We ran r²SCAN, harmonic on MgZrN2 [I41/amd] and found that its frequency of the lowest-lying optic mode at the Brillouin-zone centre (r²SCAN, imaginary taken as negative) is 175 cm-1, its highest zone-centre mode frequency from r²SCAN, neglecting LO–TO splitting is 557 cm-1, its ω_min at cell-doubling q-points (r2SCAN, negative if imaginary) is 104 cm-1, its largest-magnitude imaginary frequency in the r2SCAN phonon spectrum (shown as negative, 0 if none) is 0 cm-1, its maximum phonon energy ħω_max (r²SCAN) is 731 cm-1 and its first moment of the normalized r2SCAN phonon density of states is 366 cm-1. We ran r2SCAN on the (001) surface of Zr5Al3 [I4/mcm] and found that its surface energy is 1.77 J/m^2. When a neutral nitrogen vacancy defect (Vac(N)) in Sc₄TiN₄ [R3̄m] (under nitrogen-rich conditions) is calculated with r2SCAN, the formation enthalpy is 3.79 eV. We ran r2SCAN on Ge₂As₂Se₅ [P3̄m1] and found that its magnetization M is 0.00 μB per atom. We ran r²SCAN+U on GdCuW₂O₈ [P1̄] and found that its compression modulus is 103 GPa. We ran r2SCAN on BaSrAuSi₃ [Fmmm] and found that its compression modulus is 66 GPa. When a (1 0 1) slab of GeSe₂ [Fdd2] is calculated with r2SCAN, the surface energy is 0.23 J/m^2. When weberite-type Sm₃TaO₇ [C222₁] is calculated with HSE06 (remark: 4f levels left out), the calculated minimum direct band gap is 5.37 eV. When Sr₇MgMn₄Sb₄O₂₄ [P1] is calculated with r2SCAN, the magnetization M is 0.40 μB per atom. When Pd₄Au₃Al [C2/m] is calculated with r2SCAN, the V/N is 15.7 Å3/atom. We ran r²SCAN+rVV10 on LiInSnO4 [Imma] and found that its crystallographic density Dx is 5.74 g/cm^3, its decomposition energy ΔEd (compound minus competing phases) is 41 meV per atom and its cohesive energy is 4.70 eV/atom. We ran r²SCAN+rVV10 on TlTbTe2 [R-3m] and found that its compression modulus is 36 GPa.